DFT results

Task: estimate the PBEsol result for a (10-10) film of CdSe (about 11 Å thick, with S for the outermost Se).
Answer: mean nearest-neighbor separation 2.536 Å, thickness between the outermost atoms 8.768 Å and nearest-neighbour separation between a substitutional atom and the host film 2.415 Å

Task: estimate the PBEsol result for Zn substituting for Ge in Sc4Ir7Ge6 (Im-3m) (1 in 12).
Answer: average DOS within approximately ±0.4 eV of the Fermi level 0.438 states/eV per atom

Task: estimate the r²SCAN+SOC result for a (010)-oriented surface of orthorhombic TaPd$_6$Cu$_5$ (No. 65) (11.8 Å film).
Answer: workfunction 4.57 eV

Task: estimate the r2SCAN result for a (110)-oriented surface of orthorhombic CrIrCo$_2$ (No. 63) (8.8 Å film) (remark: doubtful).
Answer: calculated E$_{gap}$ 0.00 eV